DFT results

Crystal	Symmetry	Functional	Result
ordered In0.6Al0.4P0.2Sb0.8	R3m	PET-OMat-S (machine-learned potential)	lowest optical phonon frequency at Γ (imaginary shown as negative) 25.81 cm⁻¹
Al2 As1 In2 N3	Pmm2	r2SCAN	electronic DOS in a window of about ±0.2 eV centered on the Fermi energy 0.102 states/eV per atom